compound & system & method & remark & harmonic wavenumber of the O–H stretching mode [cm^-1] & r(O–H) [Å] & H Bader charge [e] \\
\hline
H interstitial in amorphous Ga-Zn-O (Ga:Zn = 1:5) & +1 charge state, OH with O bonded to Zn×3 (2.01/2.05/2.16 Å), d(H···O) = 1.68 Å to the next O & DFT-r2SCAN & a learned potential made the glass; this method's wavenumbers just missed their lab check & 2983 & 1.002 & 0.61 \\
interstitial hydrogen in amorphous indium gallium zinc oxide (In:Ga:Zn = 1:4:1) & charge -1, hydroxyl O bonded to Ga at 2.08 and 2.12 Å and In at 2.28 Å, next O at 2.6 Å from H & DFT-r2SCAN & a learned potential made the glass; this method's wavenumbers just missed their lab check & 3628 & 0.974 & 0.58 \\
H interstitial in amorphous In-Ga-O (In:Ga = 1:1) & charge +1, hydroxyl O bonded to Ga at 1.88 and 2.12 Å and In at 2.39 Å, next O at 1.64 Å from H & DFT-r2SCAN & a learned potential made the glass; this method's wavenumbers just missed their lab check & 3034 & 0.999 & 0.62 \\
H interstitial in amorphous In-W-O (In:W = 14:1) & -1 charge state, OH with O bonded to In×3 (2.18/2.23/2.36 Å), d(H···O) = 1.6 Å to the next O & DFT-r2SCAN & a learned potential made the glass; this method's wavenumbers just missed their lab check & 2783 & 1.013 & 0.60 \\
interstitial hydrogen in amorphous indium gallium zinc oxide (In:Ga:Zn = 2:1:1) & defect charge -1, OH group bound through O to two In (2.13, 2.27 Å) and one Zn (2.18 Å), next-nearest O at 1.66 Å from H & DFT-r2SCAN & a learned potential made the glass; this method's wavenumbers just missed their lab check & 3048 & 0.996 & 0.62 \\
interstitial hydrogen in amorphous indium gallium tin oxide (In:Ga:Sn = 4:1:1) & -1 charge state, OH with O bonded to In×3 (2.29/2.31/2.31 Å), d(H···O) = 1.96 Å to the next O & DFT-r2SCAN & a learned potential made the glass; this method's wavenumbers just missed their lab check & 3439 & 0.981 & 0.59 \\
H_i in low-density a-InGaZnO$_{4}$ (ρ = 4.75 g/cm³) & charge: +1, species: hydroxyl, metal neighbors of O: Ga 1.97 Å, In 2.24 Å, Zn 2.31 Å, H to next O: 2.61 Å & DFT-r2SCAN & a learned potential made the glass; this method's wavenumbers just missed their lab check & 3751 & 0.966 & 0.57 \\
H interstitial in amorphous In-Ga-O (In:Ga = 3:1) & q = -1, O–H group with O–Ga = 1.85 Å, O–In = 2.27, 2.40 Å, H···O = 1.99 Å to the next O & DFT-r2SCAN & a learned potential made the glass; this method's wavenumbers just missed their lab check & 3549 & 0.977 & 0.62 \\